1. Eu2ZnGe2OS6 in P-421m: HSE06 average volume per atom 23.0 A^3/atom